Relaxed structures from a DFT study of S on Te's site at the perfect screw dislocation in ZnTe (F-43m)

They can include metastable forms and reference structures, such as a clean host or a free molecule. Learned potentials proposed many of the starting structures, and made any amorphous part.

The defect in the dipole's cell (STe287Zn288, charge -2), relaxed in r2SCAN:
576
Lattice="22.9788 -21.1906 2.1604 22.2197 21.1906 -2.162 0 0 17.2967" pbc="T T T"
Zn 32.448 11.047 -1.036
Te 14.886 10.091 -0.866
Zn 14.898 7.438 -0.751
Te 29.934 10.199 -0.807
Zn 17.385 10.966 -0.688
Te 17.383 13.611 -0.686
Zn 27.391 14.599 -0.669
Te 19.925 6.576 -0.555
Te 27.44 6.671 -0.586
Te 22.406 10.139 -0.594
Zn 24.897 11.049 -0.626
Te 24.895 13.697 -0.578
Zn 19.871 14.516 -0.568
Zn 22.41 7.49 -0.521
Zn 19.95 3.926 -0.358
Zn 27.45 4.031 -0.403
Te 19.85 17.162 -0.426
Zn 22.329 18.079 -0.385
Te 24.982 3.102 -0.299
Te 22.236 20.721 -0.109
Zn 25.099 0.466 0.043
Te 22.639 -0.468 0.067
Zn 17.652 0.374 0.077
Te 15.215 -0.559 0.204
Te 30.032 -0.415 0.166
Te 6.107 3.154 0.323
Zn 22.715 -3.111 0.351
Te 27.754 -3.939 0.464
Zn 38.767 3.866 0.46
Zn 15.233 -3.17 0.587
Zn 30.269 -3.078 0.59
Zn 8.563 4.092 0.613
Te 36.291 2.938 0.681
Te 8.594 6.721 0.753
Te 32.821 -7.485 0.879
Zn 12.743 -6.663 0.97
Te 12.741 -4.033 0.988
Zn 33.731 7.494 0.976
Te 11.111 10.152 1.028
Zn 11.125 7.502 1.123
Te 33.716 10.143 1.085
Te 10.223 -7.495 1.24
Zn 35.342 -6.662 1.165
Te 35.338 -4.032 1.164
Te 31.196 6.722 1.345
Zn 13.626 10.986 1.265
Te 13.688 2.939 1.424
Zn 28.668 11.085 1.38
Zn 7.666 -3.075 1.533
Zn 31.153 4.099 1.471
Te 16.156 6.535 1.454
Te 18.647 10.09 1.492
Te 26.169 10.187 1.524
Te 28.669 13.732 1.461
Zn 16.12 14.49 1.464
Zn 37.829 -3.17 1.562
Zn 18.648 7.437 1.583
Zn 26.171 7.541 1.578
Zn 21.137 10.999 1.564
Te 21.134 13.648 1.592
Zn 23.624 14.558 1.6
Te 5.15 -3.942 1.663
Zn 16.161 3.867 1.656
Te 23.685 6.626 1.651
Te 21.239 3.054 1.838
Te 28.704 3.154 1.782
Zn 23.709 3.98 1.84
Te 23.598 17.206 1.754
Te 7.432 -0.412 1.95
Te 37.809 -0.557 1.955
Zn 40.25 0.373 2.054
Zn 2.475 0.465 2.061
Zn 21.373 0.419 2.198
Te 18.919 -0.513 2.263
Te 26.332 -0.429 2.256
Zn 13.827 0.324 2.28
Zn 28.768 0.542 2.266
Te 21.615 -18.137 2.435
Zn 24.087 -17.21 2.429
Zn 9.712 0.685 2.384
Te 23.982 -3.985 2.538
Zn 4.843 4.037 2.499
Te 24.062 -14.564 2.623
Zn 18.969 -3.153 2.551
Zn 26.467 -3.074 2.585
Te 40.082 3.001 2.558
Zn 19.032 -13.754 2.699
Zn 26.548 -13.646 2.688
Zn 21.52 -10.193 2.721
Te 21.518 -7.544 2.7
Zn 24.006 -6.633 2.687
Te 16.497 -4.067 2.736
Te 16.541 -14.66 2.824
Te 19.03 -11.103 2.796
Te 26.546 -11 2.751
Te 29.046 -7.449 2.818
Zn 16.505 -6.703 2.836
Te 31.57 -3.918 2.825
Te 9.87 3.25 2.8
Zn 29.042 -10.097 2.885
Zn 35.036 3.926 2.948
Zn 14.01 -10.208 3.02
Zn 31.559 -6.573 2.997
Te 34.233 -0.495 3.016
Te 14.005 -7.566 3.096
Te 34.992 6.581 3.087
Zn 11.5 -3.074 3.183
Zn 34.096 -3.083 3.296
Te 12.388 6.59 3.339
Zn 32.45 11.054 3.288
Te 36.599 -7.561 3.365
Zn 8.962 -6.575 3.446
Te 11.629 -0.487 3.49
Zn 12.434 3.932 3.475
Zn 29.92 7.588 3.53
Te 14.884 10.096 3.464
Te 29.929 10.223 3.524
Te 8.972 -3.922 3.627
Te 32.465 3.258 3.606
Zn 14.898 7.442 3.575
Zn 17.385 10.967 3.636
Te 17.381 13.613 3.639
Te 39.087 -4.063 3.738
Te 27.434 6.681 3.742
Te 22.409 10.137 3.729
Zn 24.901 11.047 3.697
Te 24.897 13.695 3.745
Zn 27.395 14.595 3.654
Te 19.929 6.574 3.769
Zn 22.414 7.488 3.803
Zn 19.869 14.518 3.757
Zn 41.562 -3.152 3.908
Zn 3.867 -3.075 3.865
Te 17.481 3 3.881
Zn 27.435 4.042 3.928
Te 19.847 17.163 3.899
Zn 22.326 18.08 3.939
Zn 32.287 0.703 4.027
Te 24.973 3.105 4.029
Zn 19.953 3.925 3.966
Te 41.504 -0.512 4.196
Te 3.729 -0.429 4.188
Zn 36.425 0.323 4.209
Zn 43.961 0.418 4.246
Zn 6.174 0.538 4.166
Te 22.229 20.721 4.224
Te 22.621 -0.47 4.396
Zn 17.656 0.374 4.401
Zn 25.072 0.47 4.378
Te 15.218 -0.558 4.529
Te 30.022 -0.407 4.484
Te 25.354 -18.088 4.568
Zn 20.336 -17.263 4.634
Te 6.106 3.155 4.648
Te 20.235 -4.03 4.726
Zn 22.712 -3.112 4.677
Te 20.309 -14.615 4.835
Zn 22.795 -13.7 4.798
Te 27.75 -3.937 4.788
Zn 38.773 3.87 4.78
Te 27.813 -14.511 4.851
Te 22.789 -11.052 4.878
Zn 25.28 -10.14 4.905
Te 25.276 -7.491 4.864
Zn 20.254 -6.675 4.861
Zn 15.234 -3.168 4.911
Zn 30.262 -3.072 4.914
Zn 8.563 4.094 4.937
Zn 15.284 -13.754 5.026
Zn 17.77 -10.225 4.977
Te 17.768 -7.581 4.986
Zn 27.771 -6.589 4.952
Te 36.293 2.945 5
Zn 30.302 -13.608 5.052
Te 30.307 -10.968 5.071
Te 8.594 6.723 5.077
Te 15.27 -11.104 5.15
Te 32.82 -7.483 5.203
Zn 32.825 -10.132 5.309
Zn 12.745 -6.66 5.294
Te 12.743 -4.03 5.312
Zn 33.729 7.501 5.303
Zn 11.125 7.506 5.447
Te 33.715 10.149 5.411
Te 11.111 10.157 5.353
Zn 35.34 -6.658 5.493
Te 35.334 -4.028 5.495
Te 10.224 -7.49 5.565
Zn 13.623 11 5.593
Te 13.689 2.938 5.747
Te 31.193 6.732 5.668
Zn 28.666 11.09 5.717
Zn 31.146 4.111 5.783
Te 16.159 6.533 5.776
Te 18.649 10.09 5.814
Te 28.669 13.736 5.79
Zn 16.118 14.492 5.789
Zn 37.823 -3.165 5.891
Zn 7.667 -3.076 5.857
Zn 18.649 7.437 5.906
Zn 26.169 7.545 5.909
Te 26.169 10.19 5.853
Zn 21.14 10.998 5.887
Te 21.137 13.647 5.914
Zn 23.627 14.557 5.922
Te 5.152 -3.944 5.985
Zn 16.163 3.865 5.979
Te 23.685 6.627 5.979
Te 28.7 3.162 6.104
Te 23.6 17.205 6.075
Te 21.239 3.054 6.167
Zn 23.708 3.982 6.172
Te 37.796 -0.55 6.289
Te 7.432 -0.412 6.273
Zn 40.241 0.374 6.383
Zn 2.47 0.465 6.389
Zn 21.372 0.42 6.534
Te 18.919 -0.512 6.592
Te 26.323 -0.428 6.579
Zn 13.827 0.324 6.604
Zn 28.753 0.549 6.581
Zn 9.711 0.685 6.71
Te 21.618 -18.136 6.761
Zn 24.089 -17.209 6.754
Zn 4.843 4.039 6.825
Te 24.064 -14.563 6.948
Te 23.983 -3.984 6.864
Zn 18.969 -3.152 6.877
Zn 26.469 -3.072 6.911
Te 40.081 3.003 6.882
Zn 19.034 -13.751 7.023
Zn 26.549 -13.645 7.013
Zn 21.522 -10.191 7.046
Te 21.52 -7.542 7.025
Zn 24.008 -6.631 7.013
Te 16.543 -14.657 7.148
Te 19.032 -11.101 7.121
Te 26.548 -10.998 7.075
Te 29.046 -7.447 7.142
Te 16.497 -4.066 7.061
Te 31.565 -3.915 7.148
Te 9.87 3.25 7.124
Zn 29.043 -10.095 7.209
Zn 16.505 -6.701 7.161
Zn 14.01 -10.204 7.346
Zn 31.557 -6.569 7.319
Zn 35.042 3.926 7.264
Te 14.005 -7.563 7.421
Te 34.22 -0.497 7.404
Te 34.993 6.581 7.409
Zn 11.501 -3.074 7.508
Zn 34.089 -3.088 7.629
Zn 32.449 11.052 7.617
Te 36.591 -7.544 7.702
Te 12.388 6.589 7.662
Zn 8.963 -6.574 7.772
Te 11.629 -0.486 7.815
Zn 12.434 3.931 7.798
Te 14.887 10.092 7.782
Te 32.465 3.272 7.909
Zn 14.899 7.438 7.897
Zn 29.928 7.572 7.869
Te 29.932 10.212 7.855
Te 8.973 -3.921 7.952
Zn 17.387 10.967 7.959
Zn 24.899 11.049 8.023
Te 17.385 13.612 7.959
Zn 27.393 14.598 7.98
Te 39.084 -4.061 8.062
Te 19.927 6.575 8.093
Te 27.436 6.679 8.072
Zn 22.412 7.49 8.128
Te 22.408 10.138 8.054
Te 24.896 13.696 8.07
Zn 19.873 14.516 8.078
Zn 3.869 -3.076 8.188
Zn 41.558 -3.149 8.234
Te 17.48 3 8.206
Te 19.851 17.161 8.219
Zn 32.241 0.727 8.299
Zn 19.951 3.926 8.292
Zn 27.442 4.041 8.261
Zn 22.33 18.078 8.261
Te 24.979 3.104 8.359
Te 41.478 -0.511 8.535
Te 3.733 -0.43 8.51
Zn 36.423 0.337 8.543
Zn 6.176 0.538 8.489
Te 22.236 20.72 8.539
Zn 43.94 0.417 8.577
Te 22.634 -0.467 8.727
Zn 17.653 0.374 8.727
Zn 25.092 0.47 8.719
Te 30.004 -0.406 8.795
Te 25.354 -18.088 8.894
Te 15.216 -0.559 8.853
Zn 20.335 -17.262 8.959
Zn 22.714 -3.109 9.004
Te 6.107 3.155 8.972
Zn 22.796 -13.699 9.123
Te 20.237 -4.028 9.051
Te 27.756 -3.933 9.114
Zn 38.771 3.871 9.104
Te 20.31 -14.614 9.16
Te 27.814 -14.509 9.177
Te 22.792 -11.05 9.203
Zn 25.282 -10.137 9.231
Te 25.281 -7.489 9.189
Zn 20.255 -6.673 9.186
Zn 15.234 -3.169 9.237
Zn 30.271 -3.066 9.245
Zn 15.284 -13.753 9.35
Zn 17.77 -10.224 9.301
Te 17.769 -7.58 9.31
Zn 27.776 -6.584 9.278
Te 36.291 2.952 9.324
Zn 8.563 4.094 9.261
Zn 30.303 -13.604 9.377
Te 30.309 -10.962 9.395
Te 8.594 6.723 9.401
Te 15.271 -11.103 9.474
Te 32.821 -7.472 9.527
Zn 32.826 -10.124 9.635
Zn 12.744 -6.662 9.62
Te 12.742 -4.031 9.637
Zn 33.731 7.49 9.63
Te 33.715 10.139 9.737
Te 11.112 10.156 9.675
Zn 35.331 -6.625 9.832
Te 35.319 -3.986 9.844
Zn 11.126 7.505 9.771
Te 10.224 -7.492 9.891
Zn 13.627 10.989 9.911
Te 31.205 6.695 10.004
Zn 28.665 11.089 10.04
Te 13.688 2.938 10.072
Zn 31.174 4.063 10.129
Te 16.158 6.533 10.1
Te 18.648 10.09 10.138
Te 28.668 13.736 10.114
Zn 16.124 14.492 10.11
Zn 37.821 -3.166 10.212
Zn 7.667 -3.075 10.181
Zn 18.648 7.437 10.23
Zn 26.167 7.545 10.235
Te 26.167 10.19 10.177
Zn 21.138 10.999 10.211
Te 21.136 13.647 10.238
Zn 23.626 14.558 10.247
Te 5.152 -3.942 10.31
Zn 16.161 3.865 10.304
Te 23.683 6.628 10.303
Te 28.713 3.153 10.436
Te 23.6 17.205 10.399
Te 21.238 3.055 10.491
Zn 23.708 3.983 10.496
Te 37.737 -0.56 10.634
Te 7.434 -0.412 10.596
Zn 40.19 0.368 10.724
Zn 2.475 0.466 10.708
Te 18.918 -0.513 10.916
Te 26.361 -0.423 10.918
Zn 13.826 0.323 10.929
Zn 21.371 0.42 10.857
Zn 28.809 0.542 10.939
Zn 9.714 0.685 11.03
Te 21.613 -18.136 11.087
Zn 24.087 -17.208 11.079
Zn 4.843 4.039 11.148
Te 23.987 -3.981 11.188
Zn 18.969 -3.153 11.201
Zn 26.473 -3.069 11.236
Te 40.07 2.997 11.209
Te 24.065 -14.561 11.273
Zn 19.034 -13.752 11.347
Zn 26.551 -13.639 11.337
Te 21.521 -7.541 11.349
Zn 24.01 -6.629 11.337
Te 19.032 -11.101 11.445
Te 26.555 -10.99 11.4
Zn 21.522 -10.19 11.37
Te 16.496 -4.068 11.386
Te 9.87 3.25 11.447
Te 16.543 -14.657 11.471
Zn 29.052 -10.078 11.533
Te 29.067 -7.427 11.466
Zn 16.504 -6.703 11.486
Te 31.614 -3.861 11.472
Zn 31.583 -6.527 11.643
Zn 35.035 3.911 11.605
Zn 14.01 -10.21 11.671
Te 14.004 -7.568 11.746
Te 34.993 6.564 11.737
Zn 11.5 -3.074 11.832
S 34.312 -0.604 11.938
Zn 32.449 11.049 11.94
Te 36.602 -7.557 12.01
Zn 34.132 -2.911 11.968
Te 12.388 6.589 11.986
Zn 8.962 -6.575 12.098
Te 11.628 -0.487 12.139
Zn 12.434 3.932 12.123
Te 14.887 10.091 12.106
Te 32.509 3.111 12.219
Zn 14.899 7.438 12.221
Zn 29.928 7.57 12.183
Te 29.932 10.209 12.176
Te 8.972 -3.922 12.277
Zn 17.386 10.966 12.283
Zn 24.897 11.05 12.348
Te 17.385 13.611 12.284
Zn 27.392 14.598 12.305
Te 39.09 -4.063 12.382
Te 19.926 6.576 12.418
Te 27.436 6.677 12.393
Te 22.406 10.139 12.378
Te 24.895 13.697 12.395
Zn 19.872 14.516 12.403
Zn 3.868 -3.074 12.512
Te 17.479 3 12.53
Zn 22.41 7.491 12.453
Te 19.851 17.161 12.544
Zn 41.564 -3.155 12.554
Zn 32.535 0.518 12.644
Zn 19.95 3.927 12.615
Zn 27.443 4.037 12.582
Zn 22.33 18.078 12.585
Te 24.979 3.104 12.68
Te 41.498 -0.514 12.836
Te 3.733 -0.429 12.833
Zn 6.177 0.538 12.812
Zn 36.289 0.216 12.862
Zn 43.956 0.418 12.889
Te 22.237 20.72 12.861
Te 22.633 -0.468 13.048
Zn 25.089 0.469 13.035
Te 30.151 -0.402 13.116
Zn 17.653 0.374 13.051
Te 25.354 -18.088 13.217
Te 15.216 -0.559 13.178
Zn 20.327 -17.268 13.284
Zn 22.715 -3.11 13.326
Te 6.107 3.155 13.295
Zn 22.792 -13.701 13.447
Te 20.237 -4.03 13.375
Te 27.762 -3.933 13.434
Zn 38.743 3.835 13.431
Te 20.305 -14.619 13.484
Te 27.813 -14.509 13.5
Te 22.79 -11.052 13.527
Te 25.283 -7.489 13.511
Zn 20.254 -6.675 13.51
Zn 17.768 -10.229 13.626
Zn 25.281 -10.138 13.553
Te 17.768 -7.584 13.635
Zn 27.779 -6.585 13.598
Zn 15.233 -3.169 13.56
Zn 30.27 -3.065 13.558
Te 36.266 2.88 13.648
Zn 8.563 4.093 13.584
Zn 15.283 -13.764 13.678
Zn 30.303 -13.605 13.7
Te 30.309 -10.963 13.718
Te 8.594 6.723 13.724
Te 15.269 -11.112 13.8
Te 32.823 -7.474 13.849
Zn 12.743 -6.663 13.944
Zn 32.826 -10.125 13.955
Te 12.741 -4.033 13.961
Zn 33.73 7.484 13.952
Te 11.111 10.155 13.998
Zn 35.34 -6.647 14.131
Te 35.343 -4.015 14.128
Zn 11.125 7.505 14.094
Te 33.714 10.135 14.058
Te 10.223 -7.494 14.215
Zn 13.625 10.99 14.234
Te 31.209 6.669 14.299
Te 13.687 2.938 14.396
Zn 31.197 4.029 14.399
Te 16.157 6.533 14.425
Zn 28.665 11.088 14.36
Te 28.668 13.734 14.437
Zn 16.122 14.486 14.436
Zn 37.833 -3.175 14.544
Zn 7.666 -3.075 14.507
Te 18.647 10.09 14.463
Te 26.167 10.189 14.5
Zn 21.137 10.999 14.536
Te 5.151 -3.942 14.635
Zn 16.161 3.865 14.628
Te 23.682 6.628 14.626
Zn 18.647 7.438 14.554
Zn 26.167 7.544 14.556
Te 21.135 13.648 14.564
Zn 23.625 14.559 14.572
Te 28.723 3.143 14.745
Te 23.599 17.206 14.724
Te 21.237 3.055 14.813
Zn 23.707 3.983 14.817
Te 37.793 -0.561 14.913
Te 7.432 -0.412 14.921
Zn 40.237 0.371 15.02
Zn 2.476 0.465 15.032
Te 18.917 -0.513 15.239
Te 26.374 -0.427 15.217
Zn 21.371 0.42 15.178
Zn 28.828 0.53 15.214
Zn 13.825 0.324 15.252
Te 21.614 -18.138 15.409
Zn 24.086 -17.21 15.402
Zn 9.711 0.685 15.359
Te 23.989 -3.983 15.51
Zn 18.968 -3.153 15.525
Te 40.074 2.996 15.531
Zn 4.843 4.037 15.472
Te 24.062 -14.564 15.596
Zn 26.475 -3.072 15.556
Zn 19.022 -13.765 15.671
Zn 26.548 -13.646 15.661
Te 26.547 -10.999 15.723
Zn 21.518 -10.196 15.693
Te 21.52 -7.545 15.672
Zn 24.009 -6.632 15.659
Te 16.496 -4.068 15.709
Te 16.531 -14.683 15.798
Te 19.028 -11.111 15.769
Te 29.049 -7.449 15.79
Zn 16.503 -6.705 15.809
Te 31.573 -3.918 15.794
Te 9.87 3.25 15.772
Zn 29.044 -10.096 15.858
Zn 35.039 3.905 15.912
Zn 14.008 -10.212 15.994
Zn 31.561 -6.57 15.97
Te 34.231 -0.494 15.983
Te 14.003 -7.57 16.069
Te 34.993 6.566 16.059
Zn 11.499 -3.075 16.156
Te 36.599 -7.557 16.33
Zn 34.102 -3.085 16.264
Te 12.387 6.589 16.31
Zn 8.961 -6.575 16.42
Zn 12.434 3.931 16.447
Te 11.627 -0.487 16.463
Zn 29.935 7.555 16.486
Te 8.971 -3.922 16.6
Te 32.469 3.25 16.583
Te 39.095 -4.069 16.711
Zn 3.867 -3.075 16.837
Zn 41.567 -3.154 16.879
Te 17.478 3 16.854
Zn 32.296 0.7 17.019
Zn 6.176 0.537 17.138
Te 41.502 -0.513 17.159
Te 3.732 -0.429 17.158
Zn 36.435 0.316 17.173
Zn 43.959 0.417 17.214
Te 25.354 -18.089 17.54
Zn 20.328 -17.267 17.606
Te 20.237 -4.03 17.697
Te 20.305 -14.618 17.808
Te 27.812 -14.512 17.824
Zn 22.791 -13.702 17.77
Te 25.277 -7.493 17.836
Zn 20.254 -6.675 17.832
Te 22.787 -11.053 17.85
Zn 17.768 -10.228 17.948
Zn 25.278 -10.141 17.877
Zn 27.772 -6.59 17.924
Zn 15.28 -13.762 17.998
Zn 30.302 -13.609 18.024
Te 30.307 -10.968 18.043
Te 17.768 -7.583 17.957
Te 15.27 -11.11 18.122
Zn 32.825 -10.133 18.281
